First-principles data

Compound & Space group & Method & Transverse acoustic velocity v$_{T}$ in polycrystalline form [km s⁻¹] & Debye temperature (elastic) [K] \\
\hline
RbKSe$_{5}$ & Cm & r²SCAN & 1.581 & 167.7 \\
InAl$_{2}$P$_{2}$As & I$\bar{4}$m2 & GGA-PBEsol & 3.234 & 378.5 \\